[r2SCAN meta-GGA] ThN6 [P63/m, no. 176]: formation energy from the elements = -0.18 eV/atom
[rev-vdW-DF2] Tl2PtBr4 [I4/m]: formation energy from the elements = -0.49 eV/atom
[r2SCAN meta-GGA] Pa14Ni8Cu42Al [P-6]: formation energy from the elements = -0.12 eV/atom
[r2SCAN meta-GGA] CaLaH5 [R3m]: formation energy from the elements = -0.66 eV/atom
[rev-vdW-DF2] Na4OI2 [I4/mmm]: formation energy from the elements = -1.34 eV/atom
[HSE06 hybrid DFT] NaTlS [P4/nmm, no. 129]: formation energy from the elements = -0.70 eV/atom
[r2SCAN meta-GGA] Mg3Ti5C2O4 [R-3m, no. 166]: formation energy from the elements = -1.99 eV/atom
[r2SCAN meta-GGA] InNbS2 [P63/mmc, no. 194]: formation energy from the elements = -1.04 eV/atom